First-principles data

a 2-atom Ta cluster on bare Si(100), with buckled dimers (p(2×2)), lowest form found, unreacted with the surface by HSE06+D3(BJ)//r2SCAN+rVV10 (remark: the same calculation in r2SCAN+rVV10 missed its lab check; may include a change of the surface itself; the intact adatom is only metastable; rests on an intact structure that is metastable against reacting with the surface) -> binding energy per atom against isolated adatoms (positive if bound) -0.08 eV, energy to detach one atom as an isolated adatom -0.16 eV
a 2-atom Bi cluster on bare β-Si3N4(0001), lowest form found, unreacted with the surface by r2SCAN+rVV10 (remark: this method missed its lab check; the surface is metastable, as it has a lower form) -> binding energy per atom against isolated adatoms (positive if bound) 0.57 eV, energy to detach one atom as an isolated adatom 1.14 eV, binding energy per atom against free atoms (positive if bound) 3.40 eV
a 4-atom Re cluster on α-cristobalite SiO2(101) with 4.9 F per nm², lowest form found, unreacted with the surface by GGA-PBEsol (remark: the same calculation in r2SCAN+rVV10 missed its lab check; rests on an intact structure that is metastable against reacting with the surface) -> binding energy per atom against isolated adatoms (positive if bound) 3.96 eV, energy to detach one atom as an isolated adatom 6.39 eV, energy per atom relative to the bulk metal 4.77 eV, binding energy per atom against free atoms (positive if bound) 4.01 eV